Simulation summary

| Formula | Symmetry | Method | Remark | Result |
|---|---|---|---|---|
| orthorhombic Au(O2)F | No. 20 | r2SCAN+rVV10 | - | computed minimum direct band gap 1.44 eV; computed energy gap including spin-orbit interaction 0.94 eV |
| tetragonal CsRbGeBr4 | No. 107 | r2SCAN+rVV10 | - | electron effective mass in the ab plane 0.17 mₑ; electron effective mass along [001] 10 mₑ |
| monoclinic Ba3O2Cl2 | No. 12 | r2SCAN+rVV10 | - | ΔH_f -2.9 eV per atom |
| monoclinic calcium iron arsenide (CaFe5As3) | No. 11 | r2SCAN + SOC | - | total spin magnetisation (μ₀M_spin) 0.31 T |
| Ta2NbSe4 | C2/m | DFT-r2SCAN | - | mean atoms-in-molecules (AIM) charge on Ta 1.31 e; mean atoms-in-molecules (AIM) charge on Nb 1.35 e; mean atoms-in-molecules (AIM) charge on Se -0.99 e |
| Li2BaCu2P2 | R-3m | DFT-r2SCAN | - | absorption cross section per unit volume of a small sphere in water from 400 to 700 nm 10 μm²/μm³; absorption cross section per unit volume of a small sphere in water from 700 to 1350 nm 2.7 μm²/μm³ |
| CuMg2InS4 | I-42m | r2SCAN shifted to the HSE06 gap | - | ordinary refractive index at 589 nm 2.44; index of refraction for c-polarized light (589 nm) 2.33 |
| hexagonal ZrPdAuAl intermetallic | No. 186 | DFT-r2SCAN | metallic, and in good metals electrons carry most of the heat | K/μ 2.46; speed of longitudinal sound waves 4.93 km/s; shear wave velocity 2.53 km/s; v_m 2.84 km/s; Debye temp. 324 K; minimum lattice thermal conductivity 0.82 W/m-K |
| rhombohedral AgIn(SeO4)2 | No. 148 | DFT-r2SCAN | - | electron effective mass in the ab plane 0.37 mₑ; electron effective mass along [001] 0.42 mₑ |
| orthorhombic Ni2RuIr2 intermetallic | No. 71 | DFT-r2SCAN | - | magnitude of the Ni spin magnetic moment with spin-orbit coupling 0.49 μB; magnitude of the Ir spin magnetic moment with spin-orbit coupling 0.15 μB; net μ_spin (SOC) 1.19 μB per formula unit |
| tetragonal NbPd4Zn5 intermetallic | No. 123 | DFT-r2SCAN | - | Nb 4d electron count per atom (filled states) 4.7; centroid of the occupied Nb 4d PDOS (E_F = 0) -1.88 eV; Pd 4d electron count per atom (filled states) 9.6; centroid of the occupied Pd 4d PDOS (E_F = 0) -3.29 eV; Zn 3d electron count per atom (filled states) 10; centroid of the occupied Zn 3d PDOS (E_F = 0) -7.41 eV |
| ZrTa2Pd9 | I4/mmm | DFT-r2SCAN | - | average interband contribution to Im(ε) in the 800–2500 nm range 13 |
| orthorhombic cesium rubidium aluminum arsenide (Cs2RbAlAs2) | No. 72 | r2SCAN+rVV10 | - | ⟨V_Bader⟩(Cs) 41.9 Å3; ⟨V_Bader⟩(Rb) 27.2 Å3; ⟨V_Bader⟩(Al) 8.6 Å3; ⟨V_Bader⟩(As) 45.5 Å3 |
| trigonal Ca3Pt9SiB2 | No. 164 | DFT-r2SCAN | - | Fermi-level DOS projected onto Ca 3d orbitals (per eV per Ca atom) 0.15; Fermi-level DOS projected onto Pt 5d orbitals (per eV per Pt atom) 0.18; Fermi-level DOS projected onto Si 3p orbitals (per eV per Si atom) 0.20; Fermi-level DOS projected onto B 2p orbitals (per eV per B atom) 0.30 |
| LaMnRu | Imma | DFT-r2SCAN | - | interband ε_2 at 0.5 eV 75; interband ε_2 at 0.75 eV 51; interband ε_2 at 1 eV 41; interband ε_2 at 1.25 eV 33; interband ε_2 at 1.5 eV 32; interband ε_2 at 2 eV 24 |
| orthorhombic Gd3Ni2Hg2 intermetallic | No. 65 | DFT-r2SCAN | - | Fermi-level DOS projected onto Gd 5d orbitals (per eV per Gd atom) 0.71; Fermi-level DOS projected onto Gd 4f orbitals (per eV per Gd atom) 0.041; Fermi-level DOS projected onto Ni 3d orbitals (per eV per Ni atom) 0.46; Fermi-level DOS projected onto Hg 5d orbitals (per eV per Hg atom) 0.027 |
| monoclinic C8H8N6NiS2 | No. 14 | r2SCAN+rVV10 | - | electric field gradient V_zz at Ni 8.17 ×10²¹ V/m²; Ni-site field-gradient asymmetry parameter 0.45; magnitude of the Ni quadrupole coupling constant 32.0 MHz; highest zero-field quadrupole resonance frequency of the Ni nuclei 16.5 MHz; electric field gradient V_zz at S 21.1 ×10²¹ V/m²; S-site field-gradient asymmetry parameter 0.24 |
| orthorhombic scandium indium sulfide (ScInS3) | No. 36 | r2SCAN + SOC | - | valence-band spin-splitting energy 0.00 meV; spin splitting Δ_CB 0.00 meV |
| monoclinic cadmium zinc sulfide (CdZn2S3) | No. 9 | DFT-r2SCAN | - | conduction-band effective mass 0.19 mₑ |
| tetragonal ordered Ta0.5Nb2.5Pt | No. 115 | DFT-r2SCAN | - | computed energy gap including spin-orbit interaction 0.00 eV |
| cubic HfZrFeIr intermetallic | No. 216 | DFT-r2SCAN | - | net magnetic moment μ 0.3 μ_B/atom |
| triclinic Ag2Au3 intermetallic | No. 2 | DFT-r2SCAN | - | cell volume per atom 17 Å³ per atom |
| orthorhombic barium cobalt ruthenium oxide (Ba3CoRu2O9) | No. 63 | r2SCAN+U | - | elastic stiffness constant C44 44.3 GPa; elastic stiffness constant C55 39.5 GPa; elastic stiffness constant C66 59.8 GPa |
| tetragonal Sr2CuO2F2 | No. 139 | DFT-r2SCAN | - | bulk modulus 100 GPa |